First-principles data

| Compound | System | Functional | Remark | Result |
|---|---|---|---|---|
| reaction Si(OSiH₃)₂F-OSiH₃ + CH3COOH (aq, Si-O cleavage, SiO₂ cluster model) | 3 additional explicit water molecules, 1 M etchant, associative mechanism | ωB97M-V/C-PCM//B3LYP-D4 | this method missed its lab check; the change with temperature is unreliable | log10 of the per-bond transition state theory rate in s⁻¹ at 80 °C in 1 M etchant -0.6 |
| the aqueous oxidation of the Ge-H bond of Ge(SiH3)3-H (a cluster model of SiGe) by peracetic acid with HF | 3 further explicit waters, etchant at 1 mol/L, its parts already together, one-step oxidation | PBE0-D3(BJ)/SMD//B3LYP-D4 | this method missed its lab check; the change with temperature is unreliable; B3LYP-D4 and ωB97M-V disagree, so the saddle may be misplaced; ωB97M-V's barriers for Ge and SiGe are far above those from measured etch rates | log10(k_Eyring/s⁻¹) per bond at 80 °C with 1 mol/L pre-associated etchant -3.0 |
| the aqueous cleavage of the Si-N bond of Si(OH)3-NH2 (a cluster model of silicon nitride) by HF2⁻ | 4 further explicit waters, etchant at 1 mol/L, associative path | PBE0-D3(BJ)/SMD//B3LYP-D4 | this method missed its lab check; the change with temperature is unreliable; ωB97M-V's Si-N barriers are far below those from measured etch rates | log10 of the per-bond transition state theory rate in s⁻¹ at 80 °C in 1 M etchant 7.8 |
| the aqueous cleavage of the Ge-H bond of GeH2(GeH3)-H (a cluster model of germanium) by water (helped by H3PO4) | 3 further explicit waters, etchant at 1 mol/L, direct path with no adduct | ωB97M-V/C-PCM//B3LYP-D4 | this method missed its lab check; the change with temperature is unreliable; ωB97M-V's barriers for Ge and SiGe are far above those from measured etch rates | log10 of the per-bond transition state theory rate in s⁻¹ at 80 °C in 1 M etchant -13.8; log10 of the per-bond transition state theory rate in s⁻¹ at 160 °C in 1 M etchant -10.5 |
| the aqueous cleavage of the Si-H bond of SiH(SiH3)2-H (a cluster model of silicon) by HF | 2 further explicit waters, etchant at 1 mol/L, associative path | ωB97M-V/C-PCM//B3LYP-D4 | this method missed its lab check; the change with temperature is unreliable | log10 of the per-bond transition state theory rate in s⁻¹ at 80 °C in 1 M etchant -9.2 |
| Mo-O bond breaking by OH⁻(aq) in MoO₃ modeled as a MoO₂(OH)-OMoO₂OH cluster | 4 extra explicit H2O, [etchant] = 1 M, hydrolysis pathway | PBE0-D3(BJ)/SMD//B3LYP-D4 | this method missed its lab check; the change with temperature is unreliable; the metal has fewer neighbors than in many solids, so may react far more easily than its film; the metal may hold too few waters; ωB97M-V's barriers on metals are below measured ones; forms with a further bridge, which can be much lower, were left out | log10 of the per-bond transition state theory rate in s⁻¹ at 80 °C in 1 M etchant 4.4 |
| the aqueous cleavage of the Si-C bond of SiF3-CH2OH (a cluster model of a low-k film, as made or after a plasma) by HF2⁻ | 3 further explicit waters, etchant at 1 mol/L, associative path | PBE0-D3(BJ)/SMD//B3LYP-D4 | this method missed its lab check; the change with temperature is unreliable | log10 of the per-bond transition state theory rate in s⁻¹ at 80 °C in 1 M etchant -3.9 |
| the aqueous oxidation of the Si-Si bond of SiH(OSiH3)(SiH3)-SiH3 (a cluster model of silicon's native oxide) by peracetic acid with HF | 3 further explicit waters, etchant at 1 mol/L, its parts already together, multistep oxidation | LC-ωPBE-D3(BJ)/SMD//B3LYP-D4 | this method missed its lab check; the change with temperature is unreliable | log10(k_Eyring/s⁻¹) per bond at 80 °C with 1 mol/L pre-associated etchant -4.5 |
| neutral Si–N hydrolysis of SiF₃-N(SiH₃)₂ (Si3N4 cluster model) in water | pure water, 4 explicit water molecules added, via the associative pathway | r²SCAN-D4/SMD//B3LYP-D4 | this method missed its lab check; the change with temperature is unreliable; ωB97M-V's Si-N barriers are far below those from measured etch rates | lg(k/s⁻¹) per bond from Eyring theory in pure H2O at 80 °C 6.9; lg(k/s⁻¹) per bond from Eyring theory in pure H2O at 160 °C 6.4 |
| the aqueous cleavage of the Si-O bond of SiF3-OSn(OH)3 (a cluster model of a silicate of Sn) by acid hydrolysis with H3O⁺ | 3 further explicit waters, etchant at 1 mol/L, associative path | LC-ωPBE-D3(BJ)/SMD//B3LYP-D4 | this method missed its lab check; the change with temperature is unreliable; a structure keeps a stray imaginary mode; the metal has fewer neighbors than in many solids, so may react far more easily than its film; the metal may hold too few waters; forms with a further bridge, which can be much lower, were left out | log10 of the per-bond transition state theory rate in s⁻¹ at 80 °C in 1 M etchant 7.2; log10 of the per-bond transition state theory rate in s⁻¹ at 160 °C in 1 M etchant 7.8 |
| Si-N hydrolysis in Si(OSiH₃)(NH₂)₂-NHSiH₃ (SiON cluster model, aqueous, H₃PO₄-assisted) | 3 additional explicit water molecules, 1 M etchant, associative mechanism | r²SCAN-D4/SMD//B3LYP-D4 | this method missed its lab check; the change with temperature is unreliable; probably overstates the barrier, as another protonated group would leave first; another of the molecules may react from a side branch more easily; ωB97M-V's Si-N barriers are far below those from measured etch rates | log10 of the per-bond transition state theory rate in s⁻¹ at 80 °C in 1 M etchant 4.5; log10 of the per-bond transition state theory rate in s⁻¹ at 160 °C in 1 M etchant 5.9 |
| HF-mediated splitting of the Sn–O bond in the SnF₃-OSi(OH)₃ cluster model of tin silicate in aqueous media | 3 additional explicit waters, etchant concentration 1 mol/L, via initial coordination of the entering group to the metal | ωB97M-V/C-PCM//B3LYP-D4 | this method missed its lab check; the change with temperature is unreliable; the metal has fewer neighbors than in many solids, so may react far more easily than its film; the metal may hold too few waters; ωB97M-V's barriers on metals are below measured ones; forms with a further bridge, which can be much lower, were left out | log10 of the per-bond transition state theory rate in s⁻¹ at 80 °C in 1 M etchant 6.0 |